Computed values

With HSE06, we obtain for Cu2ZrP2 (space group P-3m1) (+4.5% axial strain along [0001] at fixed cross-section) a DOS near E_F (about ±0.2 eV) of 0.101 states/eV per atom, an energy relative to the unstrained structure of 20.74 meV atom⁻¹ and a uniaxial stress σ (positive in tension) of 9.043 GPa. Calculations on ordered Zr0.5Ti0.5Si (space group P21/m) with r²SCAN yield a DOS near E_F (about ±0.2 eV) of 0.271 states/eV per atom. With LAK, we obtain for La3N2 (space group R-3m) a DOS near E_F (about ±0.2 eV) of 0.574 states/eV per atom. With PBEsol, we obtain for AuAgBi4 (space group P4/mmm) a DOS near E_F (about ±0.2 eV) of 0.319 states/eV per atom. Calculations on La3CoSn (space group Pm-3m) ((111)-plane biaxial strain: +0.8%) with r²SCAN yield a DOS near E_F (about ±0.2 eV) of 0.676 states/eV per atom, an energy relative to the unstrained structure of 1.283 meV atom⁻¹ and an avg. in-plane stress (+ = tension) of 0.861 GPa. Calculations on SrAg2GaS4 (space group I-42m) with vdW-DF3-opt2 yield a DOS near E_F (about ±0.2 eV) of 0.340 states/eV per atom. With r²SCAN, we obtain for Re (space group Pm-3n) a DOS near E_F (about ±0.2 eV) of 1.005 states/eV per atom. With r2SCAN+rVV10, we obtain for Ge3Se (space group Cmcm) a DOS near E_F (about ±0.2 eV) of 0.406 states/eV per atom. Calculations on Nb4ZnGeC2 (space group P-6m2) (keeping the Nb4AlGeC2 lattice) with PBEsol yield a DOS near E_F (about ±0.2 eV) of 0.432 states/eV per atom. With r²SCAN, we obtain for Cu2HgPbS4 (space group I-42m) ((001)-plane biaxial strain: +1%) a DOS near E_F (about ±0.2 eV) of 0.245 states/eV per atom, an energy relative to the unstrained structure of 0.781 meV atom⁻¹ and an avg. in-plane stress (+ = tension) of 0.563 GPa. Calculations on LuAuGe (space group P63mc) (uniaxial [1-100] strain of +2%) with PBEsol yield a DOS near E_F (about ±0.2 eV) of 0.186 states/eV per atom, a direction-averaged Drude plasma frequency of 1.743 eV, a directionally averaged resistivity–mean free path product of 80.35 10⁻¹⁶ Ω m², an energy relative to the unstrained structure of 2.589 meV atom⁻¹ and a uniaxial stress σ (positive in tension) of 2.162 GPa. Calculations on CaMgAl4 (space group F-43m) with AM05 yield a DOS near E_F (about ±0.2 eV) of 0.441 states/eV per atom. Calculations on Ti6InSb2 (space group P-62m) with vdW-DF-C09 yield a DOS near E_F (about ±0.2 eV) of 0.575 states/eV per atom. Calculations on MgTiRuIr (space group F-43m) ((111)-plane biaxial strain: +2%) with HSE06 yield a DOS near E_F (about ±0.2 eV) of 0.491 states/eV per atom, a mean magnitude of the group velocity on the Fermi surface of 6.047 10⁵ m/s, an energy relative to the unstrained structure of 12.05 meV atom⁻¹ and an avg. in-plane stress (+ = tension) of 6.532 GPa. With WC, we obtain for CoAu3 (space group P4/mmm) (remark: not the ground state) a DOS near E_F (about ±0.2 eV) of 1.012 states/eV per atom, a mean magnitude of the group velocity on the Fermi surface of 3.190 10⁵ m/s, a spin polarization around the Fermi energy of -67.25 % and a largest single-site spin moment (m_max) of 1.863 Bohr magnetons. With PBEsol, we obtain for CsCl-type TlY (space group Pm-3m) a DOS near E_F (about ±0.2 eV) of 0.713 states/eV per atom, a mean magnitude of the group velocity on the Fermi surface of 3.746 10⁵ m/s, a G_VRH of 19.72 GPa, an E_Hill of 53.44 GPa, an elastic stiffness c11 of 71.47 GPa and an elastic stiffness c12 of 56.17 GPa.